First-principles data

| Formula | Symmetry | System | Functional | Remark | Result |
|---|---|---|---|---|---|
| ScZn2Ge | No. 123 | Si-for-Ge substitution (SiGe), 1 out of 8 | PBEsol | - | near-Fermi-level density of states (DOS, window half-width ≈ 0.4 eV) 0.299 states/eV per atom |
| BaMnPF | P4/nmm | (100) surface, 5.9 Å film | LDA | doubtful: it includes the strain energy of another functional's geometry | surface energy σ 0.58 J/m² |
| CaPdSeO6 | P312 | neutral O vacancy, 27-atom cell | DSH | - | calculated width of the largest electronic gap close to EF 3.474 eV; calculated energy gap between occupied and unoccupied states 3.474 eV |
| Pt3Ni2CuAl9 | P3m1 | Ga substituting for Pt (site 1 of 3), 1 in 9 | PBEsol | - | near-Fermi-level density of states (DOS, window half-width ≈ 0.4 eV) 0.205 states/eV per atom |
| Hf3C2Si | P63/mmc | Nb substituting for Hf (3-fold site), 1 in 18 | HSE06 | - | near-Fermi-level density of states (DOS, window half-width ≈ 0.4 eV) 0.240 states/eV per atom |
| LiH2N | - | sheet | HSE06 | - | ionization potential (IP) 5.24 eV |
| Ti10ON | No. 2 | - | r²SCAN+rVV10 | - | V/N 14.8 Å3/atom |
| La2Sc2Bi2P | No. 139 | - | PBEsol | - | near-Fermi-level density of states (DOS, window half-width ≈ 0.4 eV) 0.887 states/eV per atom |
| Zr3RuLi2 | No. 123 | - | HSE06 | - | calculated energy band gap 0.00 eV |
| AgCo2NiF8 | - | (010) film, ~10 Å thick, indexed on the ordered crystal's axes, outermost F replaced by Cl | PBEsol | - | near-Fermi-level density of states (DOS, window half-width ≈ 0.2 eV) 0.752 states/eV per atom; spin polarisation of the electronic states near the Fermi level -97.67 %; maximum local spin moment 2.810 μ_B |
| TaFeGe | No. 62 | (010) surface plane, 3.8 Å thick film | PBEsol | - | near-Fermi-level density of states (DOS, window half-width ≈ 0.2 eV) 0.808 states/eV per atom; spin polarisation of the electronic states near the Fermi level -48.89 %; maximum local spin moment 1.144 μ_B |
| CaSc4Pd5 | No. 123 | - | vdW-DF3-opt2 | doubtful: it includes the strain energy of another functional's geometry | E_f -0.90 eV atom⁻¹ |
| PdAuAg | - | (100) film, about 9 Å thick (on the ordered crystal's own axes), with Cd for the outermost Ag | HSE06 | - | calculated energy band gap 0.00 eV |
| BaAuSbSe3 | No. 11 | - | PET-MAD-S 1.6 (machine-learned potential) | - | bulk modulus B0 36 GPa |
| Al5P2As3 | C2 | Se substituting for As (site 1 of 2), 8.33% Se | HSE06 | doubtful: differences from other cells or methods may come from unequal k-meshes, smearings or other settings | calculated width of the largest electronic gap close to EF 2.052 eV |
| Nb2VMo | No. 216 | (110) surface plane, 6.7 Å thick film | HSEsol | - | work function 4.80 eV |
| SrNiSi2 | No. 160 | (11-20) surface plane, 7.8 Å thick film | mBEEF | doubtful: it includes the strain energy of another functional's geometry | surface energy σ 0.86 J/m² |
| tetragonal scheelite bismuth vanadate | - | - | HSE06 | - | calculated energy band gap 3.41 eV |
| CaMgNi2In4 | No. 38 | Ba-for-Ca substitution (BaCa), 1 out of 4 | PET-MAD-S 1.6 (machine-learned potential) | - | substitutional energy 0.74 eV |
| Ti4N3 | Cmmm | Sn substituting for Ti (5-fold site), 1 in 16 | PET-OMAD-S (machine-learned potential) | - | substitutional energy 5.65 eV |
| Ag2Cr3TaS8 | No. 10 | - | r2SCAN | not the ground state | calculated width of the largest electronic gap close to EF 0.612 eV; calculated energy gap between occupied and unoccupied states 0.612 eV |
| brownmillerite-type Sr2In2O5 | - | Zr-for-In substitution (ZrIn) (6-fold site), 1 out of 8 | r2SCAN | - | lattice parameter a 15.95 Å; lattice constant b 6.052 Å; c 5.848 Å; average distance from the dopant site to its 6 nearest neighbors 2.100 Å; change in cell volume per atom 0.550 % |
| ScZr2Zn3 | P4/mmm | - | PBEsol | - | stiffness matrix element C33 123.3 GPa; stiffness matrix element C44 71.77 GPa; νH 0.332; polycrystalline P-wave velocity 4.892 km s⁻¹; polycrystalline shear wave velocity 2.452 km s⁻¹; θD^el 313.3 K |
| Sr3AsSb | No. 59 | (100) surface plane, 4.7 Å thick film | HSE06 | - | surface energy σ 0.64 J/m² |